DFT results

fluorinated (001)-oriented m-HfO2 slab with 7.6 bridge-bonded F atoms per nm², Cl atom (bonded to Ti; Cl-Ti 2.19 Å) of intact adsorbed TiCl4, coverage 0.95 per nm² / HSE06 ΔSCF on r²SCAN+rVV10 geometries (remark: not checked against measurements; one of several forms of this termination; the surface is metastable, as it has a lower form) / E_B(Cl 2p3/2) − E_B(Cl 2p3/2, Cl bonded to Ti in TiCl4 gas) -1.61 eV
clean monoclinic ZrO2(-111) slab, Cl atom (in CH3Cl2Si; bonded to Si, and to Zr of the surface; one of 2 alike) of reacted SiMeCl3 (split into CH3Cl2Si (on O and Zr) and Cl (on Zr)), coverage 0.75 per nm² / PBEsol ΔSCF on r²SCAN+rVV10 geometries (remark: not checked against measurements; other products may be lower) / core-level Cl 2p3/2 binding-energy shift (relative to Cl bonded to Si in gaseous SiMeCl3) -0.93 eV